Relaxed structures from a DFT study of these cases:
- Rh in place of one Ni atom 1.4 Å below the Al-terminated NiAl(100) surface
- Rh in place of one Ni atom 4.3 Å below the Al-terminated NiAl(100) surface

They can include metastable forms, forms that only their symmetry keeps from distorting, and reference structures, such as a clean host or a free molecule. Many lattices were held, and may come from another functional. Learned potentials proposed many of the starting structures, and made any amorphous part.

A slab (40 Al, 31 Ni and 1 Rh atoms), relaxed in rev-vdW-DF2 with the first 24 atoms held:
72
Lattice="8.1419 0 0 0 8.1419 0 0 0 25" pbc="T T F"
Al 2.035 0 5.5
Al 6.106 0 5.5
Al 0 2.035 5.5
Al 4.071 2.035 5.5
Al 2.035 4.071 5.5
Al 6.106 4.071 5.5
Al 0 6.106 5.5
Al 4.071 6.106 5.5
Ni 0 0 6.939
Ni 4.071 0 6.939
Ni 2.035 2.035 6.939
Ni 6.106 2.035 6.939
Ni 0 4.071 6.939
Ni 4.071 4.071 6.939
Ni 2.035 6.106 6.939
Ni 6.106 6.106 6.939
Al 2.035 0 8.379
Al 6.106 0 8.379
Al 0 2.035 8.379
Al 4.071 2.035 8.379
Al 2.035 4.071 8.379
Al 6.106 4.071 8.379
Al 0 6.106 8.379
Al 4.071 6.106 8.379
Ni 0 0 9.843
Ni 4.071 0 9.84
Ni 2.036 2.035 9.833
Ni 6.106 2.035 9.833
Ni 0 4.071 9.818
Ni 4.071 4.071 9.843
Ni 2.036 6.107 9.833
Ni 6.106 6.107 9.833
Al 2.033 0 11.259
Al 6.108 0 11.259
Al 0 2.037 11.255
Al 4.071 2.037 11.259
Al 2.033 4.071 11.256
Al 6.109 4.071 11.256
Al 0 6.104 11.256
Al 4.071 6.105 11.259
Ni 0 0 12.685
Ni 4.071 0 12.682
Ni 2.034 2.037 12.679
Ni 6.108 2.037 12.679
Ni 0 4.071 12.667
Ni 4.071 4.071 12.685
Ni 2.034 6.105 12.679
Ni 6.108 6.105 12.679
Al 2.044 0 14.133
Al 6.097 0 14.133
Al 4.071 2.026 14.133
Al 0 2.053 14.129
Al 2.018 4.071 14.129
Al 6.124 4.071 14.129
Al 0 6.089 14.129
Al 4.071 6.115 14.133
Ni -0.001 0 15.521
Ni 4.071 4.07 15.52
Ni 2.023 2.048 15.638
Ni 6.119 2.048 15.638
Ni 2.023 6.094 15.638
Ni 6.119 6.093 15.638
Ni 4.07 8.14 15.627
Rh 0 4.071 15.865
Al 2.045 0 16.996
Al 6.095 0 16.995
Al 0 1.897 17.047
Al 4.071 2.024 16.995
Al 2.174 4.071 17.048
Al 5.968 4.071 17.048
Al 4.071 6.116 16.996
Al 0 6.245 17.048

A slab (40 Al, 31 Ni and 1 Rh atoms), relaxed in rev-vdW-DF2 with the first 24 atoms held:
72
Lattice="8.1419 0 0 0 8.1419 0 0 0 25" pbc="T T F"
Al 2.035 0 5.5
Al 6.106 0 5.5
Al 0 2.035 5.5
Al 4.071 2.035 5.5
Al 2.035 4.071 5.5
Al 6.106 4.071 5.5
Al 0 6.106 5.5
Al 4.071 6.106 5.5
Ni 0 0 6.939
Ni 4.071 0 6.939
Ni 2.035 2.035 6.939
Ni 6.106 2.035 6.939
Ni 0 4.071 6.939
Ni 4.071 4.071 6.939
Ni 2.035 6.106 6.939
Ni 6.106 6.106 6.939
Al 2.035 0 8.379
Al 6.106 0 8.379
Al 0 2.035 8.379
Al 4.071 2.035 8.379
Al 2.035 4.071 8.379
Al 6.106 4.071 8.379
Al 0 6.106 8.379
Al 4.071 6.106 8.379
Ni 0 0 9.837
Ni 4.071 0 9.831
Ni 2.042 2.042 9.835
Ni 6.1 2.042 9.835
Ni 0 4.071 9.831
Ni 4.071 4.071 9.842
Ni 2.042 6.1 9.835
Ni 6.1 6.1 9.835
Al 2.064 0 11.244
Al 6.077 0 11.244
Al 0 2.064 11.244
Al 0 6.077 11.244
Al 4.071 2.038 11.273
Al 2.038 4.071 11.273
Al 6.103 4.071 11.273
Al 4.071 6.103 11.273
Rh -0.001 0 12.708
Ni 4.07 -0.001 12.699
Ni 2.03 2.03 12.696
Ni 6.111 2.03 12.696
Ni -0.001 4.071 12.699
Ni 4.07 4.07 12.702
Ni 2.03 6.111 12.696
Ni 6.111 6.111 12.696
Al 2.072 -0.001 14.183
Al 6.068 -0.001 14.183
Al 4.07 2.036 14.156
Al -0.001 2.072 14.183
Al 2.036 4.07 14.156
Al 6.104 4.07 14.156
Al 4.07 6.104 14.156
Al 8.141 6.068 14.183
Ni 8.14 -0.001 15.609
Ni 2.041 2.041 15.667
Ni 6.099 2.041 15.667
Ni 4.07 4.07 15.655
Ni 8.141 4.07 15.687
Ni 2.04 6.099 15.668
Ni 6.099 6.099 15.668
Ni 4.069 8.141 15.687
Al 4.07 2.033 17.028
Al 8.141 2.013 17.03
Al 2.034 4.07 17.029
Al 6.106 4.07 17.028
Al 4.069 6.106 17.028
Al 8.14 6.127 17.03
Al 2.012 8.141 17.03
Al 6.126 8.141 17.03
